N_O with added F near the a-HfO2/a-In2O3 interface (a-In2O3 side of interface 1, d = 2.3 Å) was studied in DFT-r2SCAN (remark: one site in one model; includes a wider rearrangement of the stack; not checked against measurements), where its binding energy (positive if bound) relative to interstitial F 5.8 Å into the amorphous In2O3 (Fermi level at mid-gap of amorphous In2O3) equals 1.79 eV and its binding energy (positive if bound) relative to interstitial F 5.8 Å into the amorphous In2O3 (Fermi level at the CBM of amorphous In2O3) equals 1.74 eV.